Simulation summary

Q: What does r2SCAN give for VH (Cccm)?
A: The volume is 8.3 Å³/atom.

Task: estimate the r2SCAN result for TaFeSi (Ama2).
Answer: magnetic moment 0.00 μB/atom